Simulation summary

Crystal  Space group  Case  Theory  Result
TaZr<sub>2</sub>N<sub>3</sub>  I4/mmm  uniaxial [100] strain of +4.5%  r2SCAN+rVV10  mean density of states in a window of roughly ±0.2 eV centred on E<sub>F</sub> 0.378 states/eV per atom
zirconium disulphide  P2<sub>1</sub>/c  -  GGA-PBEsol  cell volume per atom 19.8 Å³ per atom